Computed values

formula, case, functional, remark, result
C on O's site with added H near the interface of amorphous HfO2 on amorphous InGaZnO4, 1.0 Å into the amorphous InGaZnO4 from interface 2, DFT (r2SCAN), one site in one model; the glass itself may hold the carrier; the passivant doesn't stay bonded at the defect; includes a wider rearrangement of the stack; an unsure charge correction; the same calculation in HSE06 missed its lab check, transition level above valence band of amorphous InGaZnO4 (+7/+5) 1.34 eV
O vacancy with added S near the amorphous SiO2/amorphous InGaZnO4 interface, 5.6 Å into the amorphous SiO2 from interface 1, HISS, one site in one model; includes a wider rearrangement of the stack; the same calculation in HSE06 missed its lab check, transition level above valence band of amorphous InGaZnO4 (+2/+1) 1.51 eV
O vacancy with added N near the amorphous Al2O3/amorphous InGaZnO4 interface, 0.6 Å into the amorphous Al2O3 from interface 1, TASK, one site in one model; the passivant doesn't stay bonded at the defect; includes a wider rearrangement of the stack; its depth differs with its charge; the same calculation in HSE06 missed its lab check, transition level above valence band of amorphous InGaZnO4 (+4/-1) 1.00 eV